Q: What does LAK with a full core hole on r2SCAN geometries give for an O atom (neighbours Ga at 1.85 Å (which has 4 O), In at 2.15 Å (6 O), In at 2.37 Å (4 O), In at 2.44 Å (4 O); 3.06 Å from the defect) at an O vacancy (charge 0; the missing O was bonded to 2 In and 1 Zn; nearest metals In at 1.7 Å, In at 2.0 Å, Zn at 2.6 Å, Ga at 3.4 Å and Ga at 3.7 Å) in InGaZnO4 in the amorphous phase (1 eV broadening, energy scale calibrated to ZnO's measured peak) (remark: such values missed their lab check; a learned potential made the glass)?
A: The oxygen K-edge photoabsorption onset (defined by σ reaching 0.25 Mb) is 531.18 eV, the centre of gravity of the oxygen K-edge X-ray absorption spectrum over 528–548 eV is 538.10 eV, the O K-edge XANES peak energy (peak 1 of 4) is 533.9 eV, the O K-edge absorption peak energy (2nd of 4 peaks) is 536.6 eV, the energy position of peak 3 of 4 in the O K-edge absorption spectrum is 539.7 eV and the energy position of peak 4 of 4 in the O K-edge X-ray absorption near-edge structure is 544.6 eV.

Q: What does DFT-HSE06 give for the Ga_Si–C_O pair in alpha-quartz SiO2 (charge 0, spin 1/2, about C1 symmetry, nucleus: O with 2 Si at 1.60 to 1.61 Å, 2.86 Å from the atom with the most spin)?
A: The ¹⁷O A-tensor eigenvalue of smallest magnitude is -8.14 MHz, the ¹⁷O principal hyperfine coupling constant (middle by magnitude) is -8.30 MHz, the principal component of A(¹⁷O) with the largest absolute value is -14.7 MHz and the core-polarisation term of the isotropic ¹⁷O HFCC is 1.36 MHz.

Q: What does DD-PBE0 on HSE06 geometries give for the Vac_O–Vac_Hf pair in monoclinic HfO2 (P21/c, monoclinic) (charge -3, spin 1/2, on the O site with 3 Hf at a mean 2.08 Å, about C1 symmetry, nucleus: O with 4 Hf at 2.10 to 2.27 Å, 2.1 Å from the atom with the most spin) (remark: the sign means little, as η is near 1)?
A: The electric quadrupole interaction constant eQV_zz/h of O-17 is -0.85 MHz.